Computed values

## ferroelectric orthorhombic ZrO₂, ε_[001] = +0.8%, uniaxial
BLYP results
theoretical VBM–CBM gap: 3.87 eV
measured: ZrO2 (phase not stated): band gap = 5.8 eV (gate oxide)